First-principles data

| compound | symmetry | case | theory | result |
|---|---|---|---|---|
| indium telluride (InTe) | P-6m2 | freestanding sheet, 1 ML | SCAN | IP 5.62 eV |
| aluminum gallium arsenide (Al₂GaAs₃) | I-4m2 | (100) slab, 8.0 Å slab | TPSS | EA 4.15 eV |